[RPBE on rescaled r2SCAN geometries] TiAl3 [I4/mmm], He trapped at a vacancy of Al, the lowest of the inequivalent Al sites, He next to 4 Ti and 8 Al, including the vacancy's formation, He taken from He gas, removed Al referred to the pure element (remark: not checked against measurements): solution energy (without zero-point energy) = 3.30 eV, solution energy (with zero-point energy from r2SCAN) = 3.36 eV
[r2SCAN+rVV10] α-cristobalite SiO2(101) surface with 4.9 single silanol groups per nm², gain peak (mostly the wag of CH2 bonded to C and O) in the infrared difference spectrum (after less before, reacting groups only, field normal to the surface, 20 cm-1 line width) of the step O-H* + Hf(OEt)4 → O-Hf(OEt)3* + EtOH, cell covering 1.6 square nanometres (remark: not checked against measurements; the product may have lower forms): infrared intensity gained (per cell, as that of one line of the same height) = 5.5 km/mol
[r2SCAN ΔSCF on r2SCAN+rVV10 geometries] bare non-crystalline HfO2, surface O atom (bonded to H and 2 Hf; 0.4 Å below the adsorbate-free surface's top heavy atom) beside reacted HF (split into F (on Hf) and H (on O)), adsorption density 0.84 nm⁻² (remark: its lab check passed, but had no case like this; one small patch, and a learned potential made the glass; other products may be lower): core-level O 1s binding energy (from the vacuum level of the adsorbate-free surface, calibrated to one measured line) = 537.31 eV, core-level O 1s binding-energy shift (relative to the substrate's own line) = 1.70 eV, initial-state part of the O 1s shift (relative to the substrate's own line) = 0.55 eV, final-state (screening) part of the O 1s shift (relative to the substrate's own line) = 1.15 eV
[rev-vdW-DF2] Ni(dmap)2 adsorbed on Ni/Si-terminated NiSi(010) (axes b < a < c), dmap: 1-dimethylamino-2-propoxide (remark: this method missed its lab check on binding energies; some starts fell apart, so it may be short-lived): harmonic free energy of adsorption at 10 Pa (200 °C) = -2.31 eV, harmonic free energy of adsorption at 10 Pa (300 °C) = -2.03 eV, harmonic free energy of adsorption at 10 Pa (400 °C) = -1.76 eV
[harmonic transition-state theory on rev-vdW-DF2] reaction Rh(C2H4)2(acac)* → Rh(C2H4)2* + acac* on Rh(111) precovered with 6.4 CH3 per nm², 1.57 nm² cell, acac: acetylacetonate (remark: this method missed its lab check on clean surfaces' barriers; the barrier may be too high, as the path starts above the reactants' lowest state; the saddle is mainly another motion than the bond's breaking; may be too fast, as any rise to the separated fragments isn't counted): log10 of the forward rate constant in s⁻¹ (200 °C) = -7.0, log10 of the forward rate constant in s⁻¹ (300 °C) = -4.0, log10 of the forward rate constant in s⁻¹ (400 °C) = -1.9, log10 of the reaction probability per collision from the gas (300 °C, if the layer doesn't block it) = -14.7
[PBEsol ΔSCF on r2SCAN geometries] β-gallium oxide [C2/m, #12], V_{Ga}-In_{Ga}, charge -3, on the Ga site with 4 O at 1.84 to 1.87 Å, the Ga site with 4 O at 1.84 to 1.87 Å, the Ga site with 4 O at 1.84 to 1.87 Å and the Ga site with 6 O at 1.94 to 2.08 Å, atom: O with 3 Ga at 1.98 to 2.02 Å and 1 In at 2.11 Å, 1.9 Å from the defect (remark: such values missed their lab check): core-level O 1s binding-energy shift (relative to the same site in the perfect crystal) = -1.46 eV, core-level O 1s binding-energy shift (relative to the mean over O's sites in the perfect crystal) = -1.35 eV
[harmonic transition-state theory on r2SCAN+rVV10//rev-vdW-DF2] the reaction N2H4* + F* → NH2NH* + HF* on Ir(211) precovered with 12.8 F per nm², 1.09 nm² cell (remark: the same calculation in rev-vdW-DF2 missed its lab check on clean surfaces' barriers; the layer rearranges into a higher form than its reference, and a lower one may exist): log10 of the forward rate constant in s⁻¹ (200 °C, per site at unit coverages) = 6.3, log10 of the forward rate constant in s⁻¹ (300 °C, per site at unit coverages) = 7.6, log10 of the forward rate constant in s⁻¹ (400 °C, per site at unit coverages) = 8.5
[HSE06 + transition-state theory with r2SCAN prefactors] H at an interstitial site in amorphous In-Ga-Zn oxide (In:Ga:Zn = 4:1:1 at. ratio), simulation cell of 174 atoms, sample ID 6 (remark: a learned potential made the glass; the activation energy is too high, to judge by measurements): log10 of the defect's diffusivity in cm²/s (charge +1, at 100 °C) = -21.5, log10 of the defect's diffusivity in cm²/s (charge +1, at 200 °C) = -16.8, log10 of the defect's diffusivity in cm²/s (charge +1, at 300 °C) = -13.8, log10 of the defect's diffusivity in cm²/s (charge +1, at 400 °C) = -11.7
[r2SCAN on HSE06 geometries] c-boron nitride, H_{i}-H_{i}, charge +1, spin 1/2, about C3v symmetry, nucleus: N with 1 H at 0.98 Å and 3 B at 1.54 Å, 3.71 Å from the atom with the most spin (remark: this charge is never the stable one; in a test radical the isotropic part was over 25% off the all-electron value): isotropic ¹⁴N hyperfine coupling a = 6.85 MHz, axial ¹⁴N hyperfine coupling b (A∥ = a + 2b) = 1.41 MHz
[rev-vdW-DF2] surface reaction AlH2I* → AlHI* + H* over θ-CuAl2(101) (Al/Cu termination) (remark: this method missed its lab check): activation barrier from the adsorbed reactant = 0.16 eV, energy of the transition state relative to the gas-phase reactant = -1.45 eV
[r2SCAN ΔSCF on r2SCAN+rVV10 geometries] bare β-Si3N4(0001), C atom (bonded to 3 H and N; C-N 1.49 Å; one of 2 alike) of intact adsorbed ZrCp(NMe2)3, coverage 0.67 per nm² (remark: its lab check passed, but had no case like this; the surface is metastable, as it has a lower form; partly dissociated, with a bond stretched by over 18%): core-level C 1s binding energy (from the vacuum level of the adsorbate-free surface, calibrated to one measured line) = 291.18 eV
[HSE06] rutile germanium dioxide, vanadium substitutional on Ge, most favourable atomic arrangement for each defect charge (remark: the supercell may bias an open shell's anisotropy; not checked against measurements): slope of the formation energy with tensile biaxial strain in the (001) plane (charge 0) = 1 meV/%, slope of the formation energy with tensile strain under uniaxial stress along [100] (charge 0) = 0 meV/%
[RPBE on r2SCAN geometries] TiSi (titanium monosilicide) [Pnma, #62], vacancy-mediated Ga diffusion, substituting for Si, with an Si vacancy partner, cell setting b < c < a (remark: the same calculation in r2SCAN missed its lab check): activation energy of diffusion at a fixed vacancy concentration = 2.74 eV
[rev-vdW-DF2] Pt(111) (clean surface), ordered monolayer of the carboxylic acid C19H38O2 (R-COOH → RCOO* + ½ H2, R = octadecyl), 4.28 molecules/nm², 2 per cell: number of gauche bonds in the tails = 0 per cell, mean number of bonds to the surface = 2 per molecule, mean bond length from the molecule's O to the surface's Pt = 2.12 Å
[LAK on r2SCAN geometries] rutile GeO2 (P42/mnm) with a 2.08% F fraction on the O sublattice (1.5×10²¹ cm⁻³), without spin-orbit coupling, periodic arrangement of neutral dopant atoms, undoped bulk r2SCAN cell dimensions (remark: not checked against measurements): Fermi level above the conduction band edge (undoped host with as many electrons in jellium) = 1.265 eV
[r2SCAN on r2SCAN+rVV10 geometries] amorphous GeS2, one H2O molecule, at one cell's bottleneck, centred 2.58 Å from the nearest atom of the undisturbed glass, closest contact H to S 2.44 Å (remark: not checked against measurements; a learned potential made the glass; what the saddle joins is unconfirmed; the barrier is only a lower bound for its path; one of the path's saddles is unconfirmed, so the barrier may be too low; a lower path may be missing): barrier to permeation (highest point of the easiest path through the glass, relative to the free gas) = 0.28 eV, barrier to diffusion (highest point of the easiest path through the glass, relative to the lowest site) = 1.54 eV
[PBEsol] B in an interstitial site at the commensurate Al3Sc(111)/low-quartz SiO2(0001) interface with O termination on the SiO2 side, interfacial solute density of one atom per 0.87 nm², 3:4 surface cells in coincidence at 30°, SiO2 side strained by 1.7% and 1.7% (remark: the same calculation in r2SCAN missed its lab check; an idealized interface, with no sites tried inside the SiO2; the partner has distorted; depends on the coverage, as the displaced atoms near their own image; the fracture surfaces are metastable; may depend strongly on the coverage; a lower structure may exist; the conductor would break within itself first; the bare oxygen-rich face may have a lower form): Rice-Wang change in the work of separation per solute atom (negative if embrittling) (solute on the Al3Sc fracture surface) = 0.73 eV
[HSE06 on r2SCAN geometries] SiC (silicon carbide) [P63mc, #186], Na_i at the C-terminated core of the 90° Shockley partial of a basal-plane dislocation, 4H polytype, Burgers vector 1/3⟨1-100⟩, line along ⟨11-20⟩, glide plane (0001), core structure: glide set, with the single-period reconstruction, one defect per 12.3 Å of line (remark: the same calculation in r2SCAN missed its lab check in Si; the clean core has a lower form, which was corrected for): binding energy to the dislocation (positive if they attract, Fermi level 0.51 eV above the valence band) = 2.11 eV, binding energy to the dislocation (positive if they attract, Fermi level 2.61 eV above the valence band) = 3.03 eV
[harmonic transition-state theory on RPBE//rev-vdW-DF2] reaction Ru(Me-amd)2(CO)2* + O* → Ru(Me-amd)2(CO)* + CO2* on Ru(0001), Me-amd: N,N'-dimethylacetamidinate (remark: the saddle is only one stage's, and another may be higher; a lower path, on which other bonds change too, may exist; the barrier may be far too high, as the path may not begin at the reactant's lowest pose; DFT didn't follow the whole path): log10 of the forward rate constant in s⁻¹ (200 °C, per site at unit coverages) = -7.9, log10 of the forward rate constant in s⁻¹ (300 °C, per site at unit coverages) = -4.1, log10 of the forward rate constant in s⁻¹ (400 °C, per site at unit coverages) = -1.5, log10 of the backward rate constant in s⁻¹ (300 °C, per site at unit coverages) = 7.0
[r2SCAN + one-dimensional multiphonon theory with HSE06 coupling] bixbyite In2O3 [Ia-3], N on O's site, net spin 1 μB at charge +2 and 0 μB at charge +1 (remark: one charge is never the lowest (negative U); other routes probably dominate; such values missed their lab check badly, and real capture can be far faster): direct multiphonon capture cross-section at 300 K (electron capture at charge +2) = 1.3e-16 cm²
[r2SCAN] NiAl (nickel monoaluminide) [Pm-3m, #221], Si_{Al} defect, CsCl structure, 108-atom host supercell (remark: not checked against measurements): site preference energy (by which it's more stable than Si on Ni's site, with the chemical potentials of the host's elements equally far below the pure elements') = 1.76 eV
[HISS] HfZrO4 (HZO) [Pc, #7], H_{i}-Mg_{Hf}, spin magnetic moments of 1 and 0 μB in charge states -2 and -3, respectively (remark: one charge is never the lowest (negative U); the pair isn't bound at some charges; such values missed their lab check): relaxation energy (charge -2, from the geometry of charge -3) = 2.59 eV
[PBEsol ΔSCF on r2SCAN+rVV10 geometries] Si(111), with one Cl on each top Si atom, surface Si atom (bonded to Si, and to 3 O of the adsorbate; 1.7 Å below the adsorbate-free surface's top heavy atom) beside reacted RuO4 (split into ClO2Ru (with Cl from the slab, on Si) and 2 × O (on Si)), coverage 0.87 per nm² (remark: its lab check passed, but had no case like this; other products may be lower): core-level Si 2p3/2 binding energy (from the vacuum level of the adsorbate-free surface, calibrated to one measured line) = 106.55 eV, core-level Si 2p3/2 binding-energy shift (relative to the substrate's own line) = 1.41 eV
[rev-vdW-DF2//r2SCAN+rVV10] H/Ge(001)-(2×1), reaction GeH3SiH3(g) + H* → GeH3* + SiH4(g) (exchange with a surface group; the two bonds swap partners) at a surface Sn atom next to Ge, cell cross-section 2.56 nm² parallel to the surface (remark: not checked against measurements; the path's product lies well above the lowest): reverse barrier (from the adsorbed products) = 0.90 eV
[B3LYP-D4/C-PCM] TS of water-induced W–O bond cleavage in WO2(OH)–OWO2OH, a WO3 cluster model, in aqueous solution, 6 further explicit waters, in pure water, hydrolysis; at this point: W-O breaks: W-O distance (bond to the leaving group) = 3.198 Å, magnitude of the imaginary frequency = 54 cm-1
[HSE06 on r2SCAN geometries] amorphous GaZnO_x (Ga/Zn = 2/1), Ga atom (neighbours O at 1.82, 1.85, 1.89 and 1.92 Å; nearest metal Zn at 2.63 Å; 2.88 Å from the defect) at interstitial H (charge +1; as a hydroxyl; nearest metals Ga at 2.4 Å, Ga at 2.4 Å, Ga at 2.6 Å, Ga at 2.9 Å and Ga at 2.9 Å) (remark: such values missed their lab check; a learned potential made the glass; includes a lasting rearrangement of the glass; the sign means little, as η is near 1): quadrupole coupling C_Q of ⁷¹Ga = -24.9 MHz, field-gradient asymmetry η = 0.97
[RPBE at r2SCAN's lattice] zinc-blende gallium arsenide [F-43m, #216], Be_{Ga}-As_{Ga}, charge state 0, Cs symmetry: mean distance from Be to 4 As neighbours (for the defect's Be, 64-site cell, one k-point) = 2.254 Å
[r2SCAN with a full core hole] amorphous InGaO_x (In/Ga = 1/1), O atom (neighbours Ga at 1.84 Å (which has 4 O), Ga at 1.87 Å (5 O), Ga at 2.01 Å (5 O)), quenched sample no. 5, free of defects, convolved with a 1 eV broadening function, energies calibrated on the observed peak of ZnO (remark: not checked against measurements; a learned potential made the glass): peak cross-section of the O K-edge absorption (1st of 4 peaks) = 1.37 Mb, peak cross-section of the O K-edge absorption (2nd of 4 peaks) = 0.75 Mb, peak cross-section of the O K-edge absorption (3rd of 4 peaks) = 0.59 Mb, peak cross-section of the O K-edge absorption (4th of 4 peaks) = 0.42 Mb
[r2SCAN+rVV10 on rev-vdW-DF2 geometries] adsorbate-free W2N(001) (tetragonal, β-Mo2N prototype), ordered monolayer of the thiol C12H26S (R-SH → RS* + ½ H2, R = dodecyl), 3.64 molecules/nm², 2 per cell (remark: not checked against measurements): work function of the uncoated surface = 3.92 eV
[BEEF-vdW on rev-vdW-DF2 geometries] unmodified TiN (100) surface, ordered monolayer of C6H6O (R-OH → RO* + ½ H2, R = phenyl) (remark: this kind of calculation missed its lab check; at one density or more, a ring has leant over, and binds through its carbons): packing density with the lowest energy per molecule (out of 3.2, 3.74 and 4.48) = 3.20 molecules/nm²
[r2SCAN] wurtzite BeO [P63mc], F on O's site next to F on O's site, charge 0 (remark: such values missed their lab check, which had only other elements; functionals differ on Be's initial-state shifts): initial-state Be 1s binding-energy shift from the perfect crystal (one atom 3.0 Å from the defect's centre, the lower in value of 2 sorts there) = -0.86 eV, initial-state Be 1s binding-energy shift from the perfect crystal (one atom 3.0 Å from the defect's centre, the higher in value of 2 sorts there) = 0.18 eV, initial-state Be 1s binding-energy shift from the perfect crystal (one atom 3.9 Å from the defect's centre) = -0.46 eV
[ωB97M-V//r2SCAN+rVV10] HfF4 in the amorphous phase, ligand transfer F* + SiCl3(CH3) → Cl* + SiFCl2(CH3), which hands Cl to a top Hf atom (originally bonded to 6 F), simulation cell with a 1.39 nm² cross-section parallel to the surface (remark: r2SCAN+rVV10 missed its lab check on barriers; one site of one small amorphous model): activation barrier (from the adsorbed state) = 0.62 eV, transition-state energy (relative to the separated reactants) = -0.01 eV, reverse barrier (from the adsorbed products) = 0.94 eV, overall barrier (largest rise from any state to a later one, desorption included) = 0.62 eV